formula  space group  case  method  remark  result
beta-MoGe2  I4/mmm  Sn incorporated on the Ge sublattice, 1 of 18 replaced  DFT-HSE06  -  D(E) averaged from about 0.4 eV below to about 0.4 eV above E_F 0.110 states/eV per atom
Ca2RuZn6(0001) surface  P-3m1  slab thickness = 5.8 Å  r2SCAN+SOC  -  D(E) averaged from about 0.2 eV below to about 0.2 eV above E_F 0.550 states/eV per atom
Mg2NbRh4In  P4/mmm  Pt incorporated on the Rh sublattice, 1 of 16 replaced  PBEsol+DMFT  -  maximum PM-phase persistent d-shell moment 0.079 μ_B; max. d-shell μ_inst 1.696 μ_B
Nb4IrPd3Si4  Pm  neutral Si vacancy defect (site 4 of 4), 24-atom supercell  HSE12s  -  D(E) averaged from about 0.4 eV below to about 0.4 eV above E_F 0.397 states/eV per atom
PdAu3Ag5Sn3  P3m1  Pt substituting for Pd, 1 in 4  DFT-HSE06  -  substitution energy 0.2 eV
Pt4NiAg(101) surface  P4/mmm  slab thickness = 10.7 Å  DFT-HSE06  -  D(E) averaged from about 0.2 eV below to about 0.2 eV above E_F 0.371 states/eV per atom; spin polarisation near the Fermi level -10.85 %; maximum spin magnetic moment on a single atom 1.478 μ_B
Cs2LiRhCl6  P-3m1  neutral O interstitial defect, 30-atom cell, chemical potentials of the pure elements  r2SCAN+D3(BJ)  -  defect formation enthalpy ΔH_f 0.7 eV
HfCoSi  Pnma  neutral interstitial Co, 24-atom cell, chemical potentials of the pure elements  DFT-PBEsol  -  defect formation enthalpy ΔH_f 2.3 eV
VSnO4(110) surface  I4_1md  slab thickness = 4.6 Å  DFT (LDA)  doubtful: it includes the strain energy of another functional's geometry  surface formation energy 0.9 J/m²
K5H4F(100) surface  Immm  slab thickness = 5.9 Å  MGGAC  doubtful  calculated minimum direct energy gap 3.821 eV
BaSn2Ge2  I4/mmm  -  DFT-HSE06  -  D(E) averaged from about 0.2 eV below to about 0.2 eV above E_F 0.349 states/eV per atom
ScHfIrPd(110) surface  F-43m  slab thickness = 4.6 Å  r2SCAN+SOC  doubtful: it includes the strain energy of another functional's geometry  surface formation energy 1.5 J/m²